Calculated properties

| Crystal | Space group | Method | Compression modulus [GPa] | expt. |
|---|---|---|---|---|
| Fe4Co8Ga3Ge | R-3m | DFT (r2SCAN) | 207 | - |
| YMgGa | P63/mmc | DFT (r2SCAN) | 61 | - |
| 1T-tantalum diselenide | - | DFT (LDA) | 51 | TaSe2 (phase not stated): bulk modulus 44 GPa |
| ZnBe3Se4 | P-4m2 | r²SCAN+rVV10 | 78 | - |
| WZ gallium arsenide | - | DFT (r2SCAN) | 72 | GaAs (F-43m): bulk modulus 75.3 GPa (293 K) |
| NaNbSiO5 | P21/c | DFT (r2SCAN) | 91 | - |
| Nb2ReO3 | P4/mmm | DFT (r2SCAN) | 280 | - |
| Ni6Si2B | P-62m | DFT-PBEsol | 237 | - |
| InAs2O6 | P-31m | r²SCAN+rVV10 | 163 | - |
| Na8Li(CN2)3(N3)3 | Pm-3m | DFT (r2SCAN) | 39 | - |
| Ca5MgZn8O2N8 | P63mc | DFT (r2SCAN) | 132 | - |
| Sc4O3N | R-3m | DFT (r2SCAN) | 194 | - |